Computed values

With r2SCAN+U, we obtain for V₃Ir₂AlO₁₂ (No. 44) a volume of 11.8 Å³/atom. Calculations on the (111) surface of AgBiSe2 (Fd-3m) with r2SCAN+rVV10 yield a specific surface energy of 0.58 J/m^2.